Computed values

VRh8 (I4/mmm, no. 139) by HISS => density of electronic states g(E) within roughly 0.2 eV on either side of the Fermi level 0.650 states/eV per atom
Sc2Pd3ZnSi4 (P-4m2, no. 115), lattice parameters set to Y2Pd3ZnSi4 values by PBEsol+SOC => density of electronic states g(E) within roughly 0.2 eV on either side of the Fermi level 0.347 states/eV per atom